Simulation summary

PBE predicts that Pt₄Si₃Ge (Pm) has a near-Fermi-level density of states (DOS, window half-width ≈ 0.4 eV) of 0.263 states/eV per atom and a mixing energy relative to PtSi and PtGe in the Pnma structure of 4.168 meV atom⁻¹.
r2SCAN gives substitutional tungsten on the zirconium site (W_Zr) (site 2 of 2) in Zr₃Ta₂C₅ (C2/m) (site fraction 1/9) a unit cell dimension a of 5.600 Å, a b-axis lattice constant of 3.234 Å, a c-axis length of 13.38 Å, an average distance from the dopant site to its 6 nearest neighbors of 2.279 Å and a volumetric strain based on volume per atom of -1.605 %.